First-principles data

AM05 gives PtPd₂ (space group Cmcm) a density of states N(E) averaged over approximately E_F ± 0.2 eV of 1.981 states/eV per atom.

r2SCAN gives Ti₃RuPd₄ (space group P4/mmm) a density of states N(E) averaged over approximately E_F ± 0.2 eV of 0.490 states/eV per atom.

r2SCAN+D3(BJ) gives NbWSSe₃ (space group P3m1) ((0001)-plane biaxial strain: +1.6%, cell clamped out of plane) a density of states N(E) averaged over approximately E_F ± 0.2 eV of 0.522 states/eV per atom, an energy difference ΔE with respect to the unstrained lattice of 7.594 meV/atom and an average of the two in-plane principal stresses (tension taken as positive) of 3.582 GPa.

r2SCAN gives IrRuCu2Al4 (space group P3m1) a density of states N(E) averaged over approximately E_F ± 0.2 eV of 0.427 states/eV per atom.

r2SCAN gives SrZnSb (space group P63/mmc) a density of states N(E) averaged over approximately E_F ± 0.2 eV of 0.454 states/eV per atom, a direction-averaged ω_p of 3.947 eV, an ω_p (basal plane) of 4.456 eV, a c-axis Drude plasma frequency of 2.652 eV, an orientationally averaged ρλ figure of merit of 19.72 10⁻¹⁶ Ω m² and a bulk resistivity × MFP, basal plane of 15.94 10⁻¹⁶ Ω m².

LDA predicts that Cr₂CP₂ (space group C2/m) (in the V₂CP₂ lattice) has a density of states N(E) averaged over approximately E_F ± 0.2 eV of 0.899 states/eV per atom.

PBEsol gives V2Rh3 (space group Immm) (at 8 GPa) a density of states N(E) averaged over approximately E_F ± 0.2 eV of 1.037 states/eV per atom.

HSE06 gives Zr₂BiSb (space group R3m) (under uniaxial strain of -2.25% in the [0001] direction) a density of states N(E) averaged over approximately E_F ± 0.2 eV of 0.184 states/eV per atom, an average electron speed at the Fermi level of 3.261 10⁵ m/s, an energy difference ΔE with respect to the unstrained lattice of 3.122 meV/atom and a longitudinal stress in uniaxial tension (+) or compression (−) of -1.723 GPa.

r2SCAN gives MoGaN₂ (space group P3m1) a density of states N(E) averaged over approximately E_F ± 0.2 eV of 0.555 states/eV per atom and an average electron speed at the Fermi level of 3.132 10⁵ m/s.

TM predicts that Ti5TaIr2 (space group P-4m2) has a density of states N(E) averaged over approximately E_F ± 0.2 eV of 1.184 states/eV per atom.

r2SCAN+SOC predicts that ScNb3Zr2 (space group P-62m) (on the lattice of ScHf3Zr2) has a density of states N(E) averaged over approximately E_F ± 0.2 eV of 1.242 states/eV per atom.

MS-B86bl predicts that YScSe₂ (space group R3̄m) has a density of states N(E) averaged over approximately E_F ± 0.2 eV of 0.567 states/eV per atom and an average electron speed at the Fermi level of 6.217 10⁵ m/s.

PBEsol gives Ba2Cd2Au4ZnCu (space group C222) (on the lattice of Ba2Cd2Au4ZnAg) (remark: doubtful) a density of states N(E) averaged over approximately E_F ± 0.2 eV of 0.382 states/eV per atom.

r2SCAN gives W2SiGe3 (space group C2) a density of states N(E) averaged over approximately E_F ± 0.2 eV of 0.395 states/eV per atom, a direction-averaged ω_p of 3.720 eV and an orientationally averaged ρλ figure of merit of 17.90 10⁻¹⁶ Ω m².

WC gives Ta₇Pt (space group I4/mmm) (under uniaxial strain of -1% in the [100] direction) a density of states N(E) averaged over approximately E_F ± 0.2 eV of 0.707 states/eV per atom.

PBEsol gives VPd (space group Pmma) (under uniaxial strain of +1.5% in the [100] direction) a density of states N(E) averaged over approximately E_F ± 0.2 eV of 1.247 states/eV per atom, an average electron speed at the Fermi level of 2.725 10⁵ m/s, an energy difference ΔE with respect to the unstrained lattice of 2.781 meV/atom and a longitudinal stress in uniaxial tension (+) or compression (−) of 4.168 GPa.